| compound | symmetry | case | functional | remark | top zone-centre optical mode [cm^-1] |
|---|---|---|---|---|---|
| Zn2HgCd3Te6 | Cm | +2% biaxial strain parallel to (100) | PET-MAD-S 1.6 (machine-learned potential) | without LO-TO splitting | 172 |
| AuFrSe | Cmcm | using the FrAuS cell parameters | DFT-PBEsol | without LO-TO splitting | 253 |